1. WC (space group P-6m2), Fe migration by the vacancy mechanism, on W's site, paired with a vacancy of W: DFT (r2SCAN) (remark: this method missed its lab check) activation energy of diffusion at a fixed vacancy concentration 3.28 eV
2. Ta2C (space group P-3m1, No. 164), Sc_{Ta}: RPBE on r²SCAN geometries (remark: not checked against measurements) solution energy (against bulk Sc and bulk Ta) 0.55 eV
3. H adatom on Hf(0001): DFT (PBEsol) distance to the nearest Hf atom (at its lowest site) 2.09 Å, height above the clean surface's outermost atom (at its lowest site) 1.12 Å, magnitude of its Hirshfeld spin moment (at its lowest site) 0.00 μB, energy in the hcp hollow less that in the fcc hollow -0.012 eV
4. gas-phase dissociative electron attachment e⁻ + S(OEt)2 → S(OEt) + OEt⁻: r²SCAN-D4//ωB97X-D3(BJ) (remark: not checked against measurements) thermochemical threshold energy at 0 K 0.98 eV
5. gaseous Se(tBu)2, name: bis(tert-butyl)selenium: ωB97M-V//ωB97X-D3(BJ) (remark: the ion is at best metastable) Se 4p share of the extra electron's orbital in the fragmented anion 91 %, C 2p share of the extra electron's orbital in the fragmented anion 4 %, root-mean-square radius of the extra electron's orbital in the fragmented anion 1.8 Å
6. GaP (space group F-43m), Si on Ga's site at the P core of the 90° Shockley partial, Burgers vector 1/6⟨112⟩, line along ⟨110⟩, glide plane (111), core structure: glide set, with the double-period reconstruction, one defect per 15.4 Å of line: DFT (r2SCAN) distance from Si to its nearest atom (at the core, charge -1) 2.18 Å, Löwdin charge of Si (at the core, charge -1) 0.47 e, distance of its best site from the core's centre (charge -1) 2.6 Å, excess Voronoi volume of its best site in the clean core (charge -1) -0.4 %
7. amorphous oxide with a metal composition of In:Ga:Zn = 5:1:3, In atom (with a share of the trapped electrons; neighbours O at 2.12, 2.15, 2.17 and 2.21 Å; nearest metal In at 2.91 Å; 3.73 Å from the defect) at an O vacancy holding one H (charge -1; as H on metal; the missing O was bonded to 2 In and 2 Zn; nearest metals Zn at 1.7 Å, Zn at 2.0 Å, In at 2.3 Å, In at 2.4 Å and Ga at 3.5 Å): DFT (r2SCAN) (remark: a learned potential made the glass; it may ionize in a larger cell; metals trap two of the electrons, and in HSE06 such forms are almost never as stable as charge +1) gain of s electrons in the atom's sphere (relative to the same atom without the defect) 0.08
8. polar orthorhombic (Pca21) HfO2 with Sr on 6.25% of the cation sites and compensating vacancies on 3.12% of the O sites, clamped to the polar phase's (001) plane at -2% biaxial strain, in its own lowest orientation, one quasi-random Hf30Sr2O62 cell: DFT (LDA) (remark: not checked against measurements) shortest edge of the pseudocubic cell 4.881 Å, middle edge of the pseudocubic cell 5.102 Å, longest edge of the pseudocubic cell 5.230 Å